Calculated properties

[HSE] V4O5 (space group I4/m, No. 87): largest atomic moment = 1.77 μB, magnetisation = 0.00 T, lead of parallel spins over the best other order = -259 meV per magnetic atom
[r2SCAN+rVV10] Hf2ON2 (space group P1): magnetic moment = 0.00 μB per atom
[r²SCAN] InTa6C3Se6 (space group P-31m, No. 162): formation energy = -0.82 eV per atom
[r²SCAN] Mo2Au2CO2 (space group R-3m, No. 166): formation energy = -0.84 eV per atom